Calculated properties

crystal, theory, remark, "surface reaction energy ΔE, each adsorbate in its own cell [eV]"
reaction Cu(CH3)* + H* → Cu* + CH4* on Al-terminated θ-CuAl2(001), rev-vdW-DF2, this method puts whole depositions too far uphill; the surface itself rearranges, -0.35